First-principles data

initially bare Mo(100), after adsorbing 7.6 Cl per nm², 0.79 nm² cell by r2SCAN+rVV10 (remark: r2SCAN+rVV10's magnetism here may be an artefact) → mean Bader charge (added Cl bonded to 2 Mo) -0.59 e, mean Cl-Mo bond length (added Cl bonded to 2 Mo) 2.503 Å
interstitial Cl in amorphous InGaZnO4 (cooled at 270 K/ps), at a site where it rests at charge -1 as a chloride ion, with Cl bonded to Zn at 2.27 Å, Zn at 2.31 Å, Zn at 2.80 Å, Fermi level at the conduction band minimum, against ½Cl2 by DD-PBE0 (remark: a learned potential made the glass; not checked against measurements; one site in one model) → formation energy (charge -1) -1.40 eV
a-SiO₂ surface with an areal OH density of 4.1 × 10¹⁴ cm⁻², reaction O-H* + SiH2I2 → O-SiHI2* + H2 (first ligand exchange), A_cell = 1.45 nm² by transition-state theory on HSE06-D3(BJ)//r2SCAN+rVV10 (remark: r2SCAN+rVV10 missed its lab check on barriers; a lower path may exist; one patch of a glass that a learned potential made) → log10 of the rate of crossing the barrier in s⁻¹ (from the gas at 1 Torr, per free site, 200 °C) -5.1, log10 of the rate of crossing the barrier in s⁻¹ (from the gas at 1 Torr, per free site, 300 °C) -4.2, log10 of the rate of crossing the barrier in s⁻¹ (from the gas at 1 Torr, per free site, 400 °C) -3.6, log10 of the rate constant of crossing the barrier in s⁻¹ (from the adsorbed state, 100 °C) -6.5, log10 of the rate constant of crossing the barrier in s⁻¹ (from the adsorbed state, 200 °C) -2.7, log10 of the rate constant of crossing the barrier in s⁻¹ (from the adsorbed state, 300 °C) -0.3
Si(111) with one H on each top Si atom, etch step (*Si)GeBr3 + Br(g) → *Si• + GeBr4(g) (Br• breaking the last Ge-Si back bond, from the Ge side), 1.15 nm² slab cell by r2SCAN+rVV10 (remark: not checked against measurements; without the halogen atom's spin-orbit coupling) → adsorption energy before reaction (negative if bound) -0.37 eV, reaction energy (from the separated reactants to the separated products) -0.48 eV, reaction energy (from the separated reactants to the adsorbed products, before desorption) -0.85 eV
cyclo-CH₂CH₂CH₂CH₂CH₂CH₂CH₂CH₂ adsorbed on Cu(111) by rev-vdW-DF2 → longest C-C bond length within the adsorbate 1.54 Å
gaseous Si(NMe2)2(OH), name: bis(dimethylamido)(hydroxo)silicon by r2SCAN-D4//ωB97X-D3(BJ) (remark: not checked against measurements) → vertical ionization energy 6.82 eV, adiabatic ionization energy 5.53 eV, vertical electron affinity 0.19 eV, adiabatic electron affinity 0.91 eV, anion vertical detachment energy 1.69 eV
elementary step SiFI₂* → SiFI* + I* on the Si-terminated (011) surface of IrSi (axes b < a < c) by rev-vdW-DF2 (remark: the saddle has no imaginary mode on a rigid slab) → Si-I distance in the transition state (breaking bond) 2.78 Å, net Bader charge on the adsorbate in the transition state 0.19 e, zero-point correction to the forward barrier -0.01 eV
elemental ruthenium (Ru) (#225), Li_Ru at the (111) CTB by r²SCAN → Bader charge of Li (on the site nearest the fault plane) 0.83 e, distance from Li to its nearest atom (on the site nearest the fault plane) 2.667 Å, Bader charge of Li (far from the fault) 0.84 e, distance from Li to its nearest atom (far from the fault) 2.712 Å, relaxation volume (far from the fault) -0.4 Å³